Simulation summary

an isolated pair of neutral Li and B atoms, lowest electronic state found, relative to the separate atoms
functional: scalar-relativistic PBE0
remark: not checked against measurements
E$_{int}$ at R = 0.6 Å: 35.49 eV
E$_{int}$ at R = 0.7 Å: 22.93 eV
E$_{int}$ at R = 0.8 Å: 15.76 eV
E$_{int}$ at R = 0.9 Å: 11.18 eV
E$_{int}$ at R = 1 Å: 7.903 eV
E$_{int}$ at R = 1.1 Å: 5.406 eV

pair of neutral Al and Si atoms in vacuum, lowest-energy state found, with respect to the isolated atoms
functional: scalar-relativistic CCSD(T)
remark: not checked against measurements
E$_{int}$ at R = 0.9 Å: 72.29 eV
E$_{int}$ at R = 1 Å: 49.45 eV
E$_{int}$ at R = 1.1 Å: 34.78 eV
E$_{int}$ at R = 1.2 Å: 24.77 eV
E$_{int}$ at R = 1.3 Å: 17.38 eV
E$_{int}$ at R = 1.4 Å: 11.70 eV

pair of neutral Li and Re atoms in vacuum, lowest-energy state found, with respect to the isolated atoms
functional: scalar-relativistic PBE0
remark: not checked against measurements; lacks spin-orbit coupling, which matters here
E$_{int}$ at R = 1.3 Å: 8.239 eV
E$_{int}$ at R = 1.4 Å: 5.982 eV
E$_{int}$ at R = 1.5 Å: 4.519 eV
E$_{int}$ at R = 1.6 Å: 3.061 eV
E$_{int}$ at R = 1.8 Å: 1.159 eV
E$_{int}$ at R = 2 Å: 0.115 eV

pair of neutral Cd and Bi atoms in vacuum, lowest-energy state found, with respect to the isolated atoms
functional: scalar-relativistic CCSD(T)
remark: not checked against measurements
E$_{int}$ at R = 0.9 Å: 548.2 eV
E$_{int}$ at R = 1 Å: 351.3 eV
E$_{int}$ at R = 1.1 Å: 227.2 eV

an isolated pair of neutral Ni and Cd atoms, lowest electronic state found, relative to the separate atoms
functional: scalar-relativistic MP2
remark: not checked against measurements; less sure, as one determinant describes the pair poorly; far from CCSD(T), as second order isn't enough
E$_{int}$ at R = 1.6 Å: 8.125 eV

pair of neutral Zn and Cd atoms in vacuum, lowest-energy state found, with respect to the isolated atoms
functional: scalar-relativistic ωB97M-V
remark: not checked against measurements
E$_{int}$ at R = 1.4 Å: 29.22 eV
E$_{int}$ at R = 1.5 Å: 19.39 eV
E$_{int}$ at R = 1.6 Å: 13.02 eV
E$_{int}$ at R = 1.8 Å: 6.042 eV
E$_{int}$ at R = 2 Å: 2.889 eV
E$_{int}$ at R = 2.2 Å: 1.405 eV

an isolated pair of neutral Se and La atoms, lowest electronic state found, relative to the separate atoms
functional: scalar-relativistic Hartree-Fock
remark: not checked against measurements
E$_{int}$ at R = 1.3 Å: 75.67 eV
E$_{int}$ at R = 1.4 Å: 51.90 eV
E$_{int}$ at R = 1.5 Å: 35.23 eV
E$_{int}$ at R = 1.6 Å: 23.30 eV
E$_{int}$ at R = 1.8 Å: 8.755 eV
E$_{int}$ at R = 2 Å: 1.618 eV

pair of neutral Cr and Te atoms in vacuum, lowest-energy state found, with respect to the isolated atoms
functional: scalar-relativistic CCSD(T)
remark: not checked against measurements
E$_{int}$ at R = 1.6 Å: 12.82 eV
E$_{int}$ at R = 1.8 Å: 3.856 eV
E$_{int}$ at R = 2 Å: -0.159 eV
E$_{int}$ at R = 2.2 Å: -1.755 eV